| compound | system | method | remark | heaped or upright form energy, taken relative to the flat-lying form [eV] |
|---|---|---|---|---|
| cluster of 6 bismuth atoms on hydroxylated monoclinic HfO2(-111) with 2.3 terminal OH per nm² and 2.3 bridging OH per nm² | without surface reaction | PBEsol | the same calculation in r2SCAN+rVV10 missed its lab check | -1.73 |